{"compound": "monoclinic AlB₃Sb₃As", "space_group": "Pm", "method": "r2SCAN", "density of states within about 0.4 eV of the Fermi level [states/eV per atom]": 0.080}
{"compound": "rhombohedral Zr₂InC", "space_group": "R3m", "expt.": "Zr2InC (MAX phase, P63/mmc): bulk modulus = 127 GPa", "method": "PET-OMAD-S (machine-learned potential)", "bulk modulus [GPa]": 110}